Ga7AlAs8 (F-43m), W on Al's site, an ordered alloy | r²SCAN (remark: this charge state isn't settled) | distance from the W atom to its nearest neighbour, As (charge 0): 2.44 Å | displacement of the W atom from the lattice site (charge 0): 0.03 Å